First-principles data

1. K3AlP2 (C2/c): SCAN CBM effective mass 0.34 m_0
2. C₆H₈N₁₀O₁₀ (#2), ε_biax = -0.5% in the (001) plane: rVV10 CBM effective mass 4.11 m_0